Computed values

compound; symmetry; system; measured; functional; remark; result
AlMn₂V; P4/mmm; -; -; DFT (PBE); doubtful; "ρ_calc 6.328 g/cm3; ⟨dNN⟩ 2.521 Å"
palladium silicide (Pd₂Si); Pnnm; at p = 15 GPa; Pd2Si (P-62m) at ambient pressure: density = 9.59 g/cm³; r2SCAN meta-GGA; -; "ρ_calc 10.18 g/cm3; ⟨dNN⟩ 2.458 Å; shortest Si–neighbor distance in the first coordination shell 2.458 Å; longest Si–X distance (X = first-shell neighbor) 2.458 Å; change in cell volume -12.57 %"
lanthanum oxide (La₂O₃); P6/mmm; P6̄2m symmetry prior to optimization; La2O3 (P-3m1): density = 6.58 g/cm³; DFT (PBE); -; "ρ_calc 4.692 g/cm3; ⟨dNN⟩ 2.465 Å; lattice parameter a 6.367 Å; c-axis length 3.285 Å; shortest La nearest-neighbor distance 2.465 Å"
ordered In₀.₂Ga₀.₈N; I4̄; -; -; DFT (PBEsol); -; "ρ_calc 6.367 g/cm3; ⟨dNN⟩ 1.967 Å; lattice parameter a 7.252 Å; c-axis length 4.600 Å; average distance from the N site to its 4 nearest neighbors 1.991 Å"